formula  space group  case  theory  result
Zr0.238Ti0.762Te2  P-3m1  random alloy  r2SCAN+rVV10  mean nearest neighbour distances (Zr–Te) 2.87 Å; mean nearest neighbour distances (Ti–Te) 2.78 Å
AlN0.967As0.033  P63mc, no. 186  random solid solution  r²SCAN  mean nearest neighbour distances (Al–N) 1.90 Å; mean nearest neighbour distances (Al–As) 2.25 Å
YBiIr2O7  Fd-3m, no. 227  random solid solution  r²SCAN  mean nearest neighbour distances (Y–O) 2.38 Å; mean nearest neighbour distances (Bi–O) 2.44 Å
HgMgTe (Hg content 74.3%)  F-43m, no. 216  random solid solution  r2SCAN+rVV10  mean nearest neighbour distances (Hg–Te) 2.83 Å; mean nearest neighbour distances (Mg–Te) 2.79 Å
Si0.75Cr0.25Se2  P21/c  random alloy  r2SCAN+rVV10  mean nearest neighbour distances (Si–Se) 2.29 Å; mean nearest neighbour distances (Cr–Se) 2.33 Å
Al3NiC3  R-3m  random alloy  r²SCAN  mean nearest neighbour distances (Al–C) 2.05 Å; mean nearest neighbour distances (Ni–C) 2.04 Å
Ca0.375Sr0.625V4O9  P4/n  random alloy  r2SCAN+U  mean nearest neighbour distances (Ca–O) 2.46 Å; mean nearest neighbour distances (Sr–O) 2.56 Å
LaV0.5Y0.5O3  Pnma, no. 62  random solid solution  r2SCAN+U  mean nearest neighbour distances (V–O) 2.06 Å; mean nearest neighbour distances (Y–O) 2.23 Å
Sn0.381Ge0.619O2  P42/mnm, no. 136  random solid solution  r²SCAN  mean nearest neighbour distances (Sn–O) 2.04 Å; mean nearest neighbour distances (Ge–O) 1.91 Å
Al0.969B0.031P  F-43m, no. 216  random solid solution  r²SCAN  mean nearest neighbour distances (Al–P) 2.37 Å; mean nearest neighbour distances (B–P) 2.07 Å
Nb0.5Ta0.5As  I41md  random alloy  r²SCAN  mean nearest neighbour distances (Nb–As) 2.62 Å; mean nearest neighbour distances (Ta–As) 2.62 Å
Sn0.619Ge0.381O2  P42/mnm  random alloy  r²SCAN  mean nearest neighbour distances (Sn–O) 2.05 Å; mean nearest neighbour distances (Ge–O) 1.92 Å
CuAl0.107B0.893Se2  I-42d, no. 122  random solid solution  r²SCAN  mean nearest neighbour distances (Al–Se) 2.35 Å; mean nearest neighbour distances (B–Se) 2.10 Å
ScGe0.5Ga0.5  Cmcm, no. 63  random solid solution  r²SCAN  mean nearest neighbour distances (Sc–Ge) 2.88 Å; mean nearest neighbour distances (Sc–Ga) 2.89 Å; mean nearest neighbour distances (Ge–Ge) 2.61 Å; mean nearest neighbour distances (Ge–Ga) 2.55 Å; mean nearest neighbour distances (Ga–Ga) 2.52 Å
WMo (Mo content 50%)  Im-3m, no. 229  random solid solution  r²SCAN  mean nearest neighbour distances (W–W) 2.74 Å; mean nearest neighbour distances (W–Mo) 2.74 Å; mean nearest neighbour distances (Mo–Mo) 2.73 Å
Ge0.867Hg0.133Te  R3m, no. 160  random solid solution  r2SCAN+rVV10  mean nearest neighbour distances (Ge–Te) 3.02 Å; mean nearest neighbour distances (Hg–Te) 3.10 Å
GdDyO3  Ia-3  random alloy  r²SCAN  mean nearest neighbour distances (Gd–O) 2.32 Å; mean nearest neighbour distances (Dy–O) 2.29 Å
LuNi0.75Fe0.25O3  Pnma, no. 62  random solid solution  r2SCAN+U  mean nearest neighbour distances (Ni–O) 1.98 Å; mean nearest neighbour distances (Fe–O) 1.97 Å
CaCo0.25Mg0.75Si2O6  C2/c  random alloy  r2SCAN+U  mean nearest neighbour distances (Co–O) 2.10 Å; mean nearest neighbour distances (Mg–O) 2.08 Å
Bi2Fe2.5Al1.5O9  Pbam, no. 55  random solid solution  r2SCAN+U  mean nearest neighbour distances (Fe–O) 1.95 Å; mean nearest neighbour distances (Al–O) 1.89 Å
GdTa0.375Nb0.625O4  C2/c, no. 15  random solid solution  r²SCAN  mean nearest neighbour distances (Ta–O) 1.90 Å; mean nearest neighbour distances (Nb–O) 1.89 Å
RuSi0.233Hf0.767  Pm-3m, no. 221  random solid solution  r²SCAN  mean nearest neighbour distances (Ru–Si) 2.69 Å; mean nearest neighbour distances (Ru–Hf) 2.76 Å
LaV0.875Sc0.125O3  P21/c  random alloy  r2SCAN+U  mean nearest neighbour distances (V–O) 2.02 Å; mean nearest neighbour distances (Sc–O) 2.07 Å
RuSi0.5Sc0.5  Pm-3m, no. 221  random solid solution  r²SCAN  mean nearest neighbour distances (Ru–Si) 2.59 Å; mean nearest neighbour distances (Ru–Sc) 2.70 Å
Y0.75La0.25B4  P4/mbm, no. 127  random solid solution  r²SCAN  mean nearest neighbour distances (Y–B) 2.84 Å; mean nearest neighbour distances (La–B) 2.86 Å
FePd0.5Ni0.5  P4/mmm  random alloy  r²SCAN  mean nearest neighbour distances (Fe–Pd) 2.63 Å; mean nearest neighbour distances (Fe–Ni) 2.57 Å; mean nearest neighbour distances (Pd–Pd) 2.67 Å; mean nearest neighbour distances (Pd–Ni) 2.61 Å; mean nearest neighbour distances (Ni–Ni) 2.57 Å
Co2Mn0.5Zr0.5Sn  Fm-3m, no. 225  random solid solution  r²SCAN  mean nearest neighbour distances (Co–Mn) 2.63 Å; mean nearest neighbour distances (Co–Zr) 2.67 Å
Sr(Bi0.25Sb0.75)2O6  P-31m, no. 162  random solid solution  r²SCAN  mean nearest neighbour distances (Bi–O) 2.10 Å; mean nearest neighbour distances (Sb–O) 2.00 Å
Zr0.625Ce0.375O2  P42/nmc, no. 137  random solid solution  r²SCAN  mean nearest neighbour distances (Zr–O) 2.25 Å; mean nearest neighbour distances (Ce–O) 2.34 Å
Sb0.25Bi0.75Te  P-3m1, no. 164  random solid solution  r2SCAN+rVV10  mean nearest neighbour distances (Sb–Sb) 2.89 Å; mean nearest neighbour distances (Sb–Bi) 2.98 Å; mean nearest neighbour distances (Sb–Te) 3.11 Å; mean nearest neighbour distances (Bi–Bi) 3.05 Å; mean nearest neighbour distances (Bi–Te) 3.16 Å
Ti2AlC0.25N0.75  P63/mmc, no. 194  random solid solution  r²SCAN  mean nearest neighbour distances (Ti–C) 2.09 Å; mean nearest neighbour distances (Ti–N) 2.08 Å
PdSeS (S content 75%)  P42/m, no. 84  random solid solution  r²SCAN  mean nearest neighbour distances (Pd–Se) 2.44 Å; mean nearest neighbour distances (Pd–S) 2.36 Å